## bare Mo(110) surface, surface Mo atom (bonded to 10 Mo, and to 2 C and Pt of the adsorbate; 0.1 Å above the adsorbate-free surface's top heavy atom) beside intact adsorbed Pt(MeCp)Me3, at a coverage of 0.89/nm²
RPBE ΔSCF on r2SCAN+rVV10 geometries results
remark: its lab check passed, but had no case like this; partly dissociated, with a bond stretched by over 18%
Mo 3d5/2 binding energy (referenced to the Fermi level, calibrated to one measured line): 227.95 eV
ΔBE(Mo 3d5/2) vs. the substrate peak: 0.06 eV